We ran HISS on the (110) surface plane of cubic TaMoNiAl intermetallic in F-43m (film 8.7 angstroms in thickness) and found that its vacuum work function is 4.51 eV.
When monoclinic Ba7Sb4O in C2/m is calculated with GGA-PBEsol, the average electron effective mass is 0.94 mₑ.